Formula	Symmetry	Method	Remark	ΔE_mix vs. P63mc ZnO and P63mc ZnS [meV/atom]
Zn4S3O	P3m1	GGA-PBE	doubtful: it includes the strain energy of another functional's geometry	89.28